DFT results

Compound; Space group; Functional; Frequency of the lowest Γ-point optical mode (negative values denote imaginary frequencies) [cm⁻¹]
Cd4S2SeTe; P3m1; Stillinger-Weber (force field); 46.36